ThAlH (space group Cmcm) was studied in r²SCAN+rVV10, where its formation energy equals -0.54 eV/atom.

Within r²SCAN+rVV10, KSScSe (space group #160) is found to have a formation energy of -1.97 eV/atom.

Within r2SCAN meta-GGA, H6IrLi2Tl (space group #160) is found to have a formation energy of -0.30 eV/atom.

Within r²SCAN+U, AlInMoO6 (space group #150) is found to have a formation energy of -2.29 eV/atom.

Within r2SCAN meta-GGA, Li3Mg3NP2 (space group #119) is found to have a formation energy of -0.77 eV/atom.

LaBiO3 (space group Pnma) was studied in r²SCAN+rVV10, where its formation energy equals -2.46 eV/atom.

Within r2SCAN meta-GGA, B4C3Sc9 (space group #166) is found to have a formation energy of -0.63 eV/atom.

Within r²SCAN+rVV10, BrGe2La2 (space group #141) is found to have a formation energy of -1.28 eV/atom.